gas-phase reaction Ge(NHMe)4 → Ge(NHMe)3 + NHMe by a collision-limit estimate on PBE0-D3(BJ) (remark: not checked against measurements) → upper-bound log10 k(p→∞) at 200 °C, with k in s⁻¹ -14.9, upper-bound log10 k(p→∞) at 300 °C, with k in s⁻¹ -8.9, upper-bound log10 k(p→∞) at 400 °C, with k in s⁻¹ -4.6
the gas-phase reaction Ir(C5Me5)(cod) → Ir(C5Me5) + cod, cod: 1,5-cyclooctadiene by a collision-limit estimate on ωB97M-V//PBE0-D3(BJ) (remark: not checked against measurements) → upper-bound log10 k(p→∞) at 200 °C, with k in s⁻¹ -32.1, upper-bound log10 k(p→∞) at 300 °C, with k in s⁻¹ -22.7, upper-bound log10 k(p→∞) at 400 °C, with k in s⁻¹ -16.1
gas-phase reaction BCl3(thf) → BCl3 + THF, thf: tetrahydrofuran by a collision-limit estimate on ωB97M-V//PBE0-D3(BJ) (remark: not checked against measurements) → upper-bound log10 k(p→∞) at 200 °C, with k in s⁻¹ 10.3, upper-bound log10 k(p→∞) at 300 °C, with k in s⁻¹ 11.7, upper-bound log10 k(p→∞) at 400 °C, with k in s⁻¹ 12.7
gas-phase reaction CoCp(CO)(PH3) → CoCp(PH3) + CO by a collision-limit estimate on ωB97M-V//PBE0-D3(BJ) (remark: not checked against measurements; unsure, as CCSD(T) disagrees) → upper-bound log10 k(p→∞) at 200 °C, with k in s⁻¹ 7.4, upper-bound log10 k(p→∞) at 300 °C, with k in s⁻¹ 9.4, upper-bound log10 k(p→∞) at 400 °C, with k in s⁻¹ 10.7